First-principles data

1. Hf$_6$VAs$_2$(10$\bar{1}$0) slab (P$\bar{6}$2m), slab thickness = 12.7 Å: r2SCAN average nearest-neighbor distance ⟨d$_{NN}$⟩ 2.732 angstrom, slab thickness d between the centres of the outermost atoms 11.11 angstrom, shortest interatomic distance 2.621 angstrom